{"compound": "trigonal PtCo2Ni", "space_group": "P3m1", "system": "uniaxial [1-100] strain of -2.4%, laterally clamped", "method": "PBE", "calculated bandgap energy [eV]": 0.00}
{"compound": "LiZr2NiIn", "space_group": "Cmmm", "method": "LDA", "calculated bandgap energy [eV]": 0.00}
{"compound": "rhombohedral ordered Hg0.5Zn0.5Se0.5Te0.5", "space_group": "R3m", "system": "same cell size and shape as CdZnSeTe", "method": "HSE06", "calculated bandgap energy [eV]": 0.67}
{"compound": "tetragonal ordered Cd0.6Hg0.4Se", "space_group": "I-4m2", "system": "ε_biax = -2.4% in the (110) plane", "method": "PBEsol", "calculated bandgap energy [eV]": 0.00}
{"compound": "trigonal ordered Hf0.25Zr0.75Se2", "space_group": "P-3m1", "system": "ε_biax = +1.5% in the (0001) plane, all other strains zero", "method": "PBE+D3(BJ)", "calculated bandgap energy [eV]": 0.15}
{"compound": "orthorhombic TiSiO4", "space_group": "Pmn21", "method": "r2SCAN", "calculated bandgap energy [eV]": 2.03}
{"compound": "trigonal SiC", "space_group": "P3m1", "method": "GW (G0W0@PBE)", "calculated bandgap energy [eV]": 2.59, "measured": "SiC (phase not stated): band gap = 3.23 eV (one of several polytypes)"}
{"compound": "GeTiO3", "space_group": "R-3", "system": "-3% biaxial strain in the (0001) plane", "method": "PBEsol", "calculated bandgap energy [eV]": 0.99}
{"compound": "orthorhombic YSc4InN6", "space_group": "Amm2", "system": "ε_biax = -1.2% in the (001) plane", "method": "PBEsol", "calculated bandgap energy [eV]": 0.98}
{"compound": "ordered In0.5Ga0.5Se", "system": "two-dimensional (2D) nanosheet", "method": "HSE06+D3(BJ)", "calculated bandgap energy [eV]": 2.60}
{"compound": "Y3Ga2Al3N8", "space_group": "Pm", "method": "HSE06@PBE", "calculated bandgap energy [eV]": 2.49}
{"compound": "trigonal ZnSiN2", "space_group": "P3m1", "method": "PBE", "calculated bandgap energy [eV]": 0.62}